First-principles data

With PET-MAD-S 1.6 (machine-learned potential), we obtain for Mg₆HgSe₃Te₄ (space group R3m) a cell volume per atom of 30.8 Å³ per atom.

Calculations on SnCd₃SSe₃ (space group R3m) with LDA (remark: doubtful: it includes the strain energy of another functional's geometry) yield a formation energy of -0.49 eV/atom.

With vdW-DF-cx, we obtain for Ti₂N (space group P-3m1) an electronic density of states near the Fermi level (within about 0.2 eV) of 1.059 states/eV per atom and an average Fermi velocity of 2.147 10⁵ m/s.

Calculations on Cd₄Zn₃Se₇ (space group R3m) with PBEsol yield a Debye temperature derived from elastic moduli of 210.9 K.

With Hartree-Fock, we obtain for BaMg₂Sb₂ (space group I4/mmm) a calculated bandgap of 5.44 eV.

With PBEsol, we obtain for CsKZrF₆ (space group P312) a lowest optical phonon frequency at Γ (imaginary shown as negative) of 30.91 1/cm, a ⟨ε_∞⟩ of 1.944, a directionally averaged long-wavelength refractive index of 1.394 and a refractive index difference n_e − n_o of -0.023.

With PBEsol, we obtain for Sc₂Te (space group P4/nmm) an electronic density of states near the Fermi level (within about 0.2 eV) of 0.970 states/eV per atom, a Hill shear modulus of 36.80 GPa, a VRH Young's modulus of 92.01 GPa, a C11 of 98.17 GPa, a C12 of 55.91 GPa and a C13 of 44.70 GPa.

Calculations on PdNiTe4 (space group P2/m) with rSCAN yield a calculated bandgap of 0.00 eV.